Compound	Case	Theory	Remark	Energy of the lowest-energy bound state located relative to the separated reactants [eV]
five-coordinate site of α-AlF<sub>3</sub>(01-12)	ligand transfer F* + BCl3 → Cl* + BFCl2, which hands Cl to a top Al atom (originally bonded to 5 F), 1.92 nm² slab cell	RPBE//r2SCAN+rVV10	not checked against measurements	-0.16